Al9 Sr5 (R-3m), (01-12) face, terminated by Al over Sr
functional: DFT (r2SCAN)
outer atoms move out from slab middle (Al): -0.32 Å

Ni1 S2 (P2_1/c)
functional: r2SCAN+rVV10
exfoliation energy: 28.4 meV/Å²
exfoliation energy: 132 meV/atom
layer ionisation energy: 5.45 eV
layer electron affinity: 4.36 eV

Ga1 N1, As_N–C_Ga
functional: hybrid DFT (HSE06)
remark: As_N–C_Ga can rearrange into a lower defect
metastable transition level above valence band (+3/+2): 0.62 eV
metastable transition level below conduction band (+3/+2): 2.57 eV

Magnéli phase V4O7, Va_O^{0} center, under O-rich conditions, 2i site with fractional coordinates 0.4, 0.53, 0.85
functional: r2SCAN+U
change of net moment: 2 μB

B4 Ni1 Sc1 (Pbam), (211) face, terminated by B4 Ni1 Sc1 over B4 Ni1 Sc1
functional: DFT (r2SCAN)
outer atoms move out from slab middle (Sc): -0.08 Å
outer atoms move out from slab middle (Ni): -0.16 Å

Cd1 Hg1 Te2 (Pbcn)
functional: r2SCAN+rVV10
volume: 33.1 Å³/atom

kyanite-type Al2GeO5, Va_Al center, on the 2i (0.04, 0.32, 0.3) site
functional: r2SCAN with HSE06 band edges
remark: further charges may be stable
transition level above valence band (-2/-3): 3.38 eV
transition level below conduction band (-2/-3): 2.66 eV

Ge0.722Si2.278N4 (P6_3/m), random alloy
functional: hybrid DFT (HSE06)
computed band gap: 5.44 eV